{"compound": "PbZnS2", "space_group": "P6_3mc", "system": "gallium-on-lead substitution (Ga_Pb), substituted fraction x = 1/8", "method": "rev-vdW-DF2", "substitutional energy [eV]": 0.17}
{"compound": "TiMo3S8", "space_group": "P-6m2", "system": "tungsten-on-molybdenum substitution (W_Mo) (site 1 of 2), substituted fraction x = 1/12", "method": "LDA", "remark": "doubtful: it includes the strain energy of another functional's geometry", "substitutional energy [eV]": 0.17}